r²SCAN run on Y4InN3 in P6_3/mmc finished: shear modulus = 79 GPa, Young's modulus = 194 GPa
r²SCAN run on Os2Al3 in I4/mmm finished: shear modulus = 131 GPa, Young's modulus = 328 GPa
r²SCAN run on aluminium oxide in R-3 finished: shear modulus = 130 GPa, Young's modulus = 329 GPa; vs expt.: Al2O3 (phase not stated): shear modulus = 163 GPa (polycrystal, 298 K); Al2O3 (α, R-3c): Young's modulus = 390 GPa (ceramic)
r2SCAN+U run on mullite-type Bi2Fe2Al2O9 finished: shear modulus = 61 GPa, Young's modulus = 151 GPa
r²SCAN run on CaMgFe4 in F-43m finished: shear modulus = 38 GPa, Young's modulus = 99 GPa
r²SCAN run on Ta2MoIr in Fm-3m finished: shear modulus = 122 GPa, Young's modulus = 318 GPa
LDA run on Ti3RhC2 in P6_3/mmc finished: shear modulus = 104 GPa, Young's modulus = 272 GPa
r²SCAN run on Ba8SrB6N12 in Pm-3m finished: shear modulus = 29 GPa, Young's modulus = 76 GPa
r2SCAN+rVV10 run on Ba2GaSbS5 in Pnma finished: shear modulus = 20 GPa, Young's modulus = 49.7 GPa
r²SCAN run on omega-tungsten diboride finished: shear modulus = 239 GPa, Young's modulus = 580 GPa
r²SCAN run on Ca3Ga3N5 in P-1 finished: shear modulus = 51 GPa, Young's modulus = 132 GPa
r²SCAN run on LiBeH3 in C2 finished: shear modulus = 19 GPa, Young's modulus = 45 GPa
r2SCAN+rVV10 run on wurtzite zinc monoxide in P6_3mc finished: shear modulus = 40 GPa, Young's modulus = 111 GPa; vs expt.: shear modulus = 45 GPa (hexagonal, 293 K, polycrystal average from single-crystal data), Young's modulus = 124 GPa (298 K)
r2SCAN+rVV10 run on P2-sodium cobalt oxide finished: shear modulus = 98 GPa, Young's modulus = 246 GPa
r2SCAN+rVV10 run on LiCaAs in Pnma finished: shear modulus = 38 GPa, Young's modulus = 90 GPa
r²SCAN run on Sc5Hf3N8 in R-3m finished: shear modulus = 182.2 GPa, Young's modulus = 435 GPa